In the lab, AgMnO4 (monoclinic, P21/c) shows a density of 4.49 g/cm³. r2SCAN meta-GGA predicts that AgMnO4 (I41/a) has a theoretical density of 5.13 g/cm^3, an energy above the lowest-energy combination of other phases of 106 meV per atom and an E_coh per atom of 3.85 eV per atom. r2SCAN meta-GGA predicts that O2 Ru1 Ti4 (I4/mmm) has a theoretical density of 6.42 g/cm^3, an energy above the lowest-energy combination of other phases of 44 meV per atom, an E_coh per atom of 6.24 eV per atom and a DOS at the Fermi level of 0.23 per eV per atom. r2SCAN meta-GGA gives In3 O7 V1 (R3m) a theoretical density of 5.19 g/cm^3, an energy above the lowest-energy combination of other phases of 63 meV per atom and an E_coh per atom of 4.91 eV per atom. r2SCAN+U gives Fe11 K1 O17 (P6₃/mmc) a theoretical density of 4.22 g/cm^3 and an energy above the lowest-energy combination of other phases of 12 meV per atom.